SCAN predicts that Hf4C3N (#166) has a mean density of states in a window of roughly ±0.4 eV centred on EF of 0.137 states/eV per atom.